DFT results

SrPt2Al2 (I4/mmm), (102) surface
functional: r²SCAN
work function: 3.19 eV